| Crystal | Case | Method | Remark | Result |
|---|---|---|---|---|
| the reaction SiH2OC(CH3)(CHC(CH3)(O))* → SiHOC(CH3)(CHC(CH3)(O))* + H* on Ru(0001) | - | harmonic transition-state theory on rev-vdW-DF2 | this method missed its lab check on barriers | 200 °C forward rate constant, log10(k/s⁻¹) 13.0; 300 °C forward rate constant, log10(k/s⁻¹) 13.1; 400 °C forward rate constant, log10(k/s⁻¹) 13.1; log10 k_b (s⁻¹ per site, unit coverages) at 300 °C 11.9 |
| the reaction MoO2(acac)2* → MoO2(CH3C(O)CHC(CH2)O)(acac)* + H* on Mo(321) | acac: acetylacetonate | harmonic transition-state theory on RPBE//rev-vdW-DF2 | - | 200 °C forward rate constant, log10(k/s⁻¹) 12.1; 300 °C forward rate constant, log10(k/s⁻¹) 12.2; 400 °C forward rate constant, log10(k/s⁻¹) 12.3; log10 k_b (s⁻¹ per site, unit coverages) at 300 °C 4.7; log10 of the reaction probability per incident gas molecule at 300 °C 0.0 |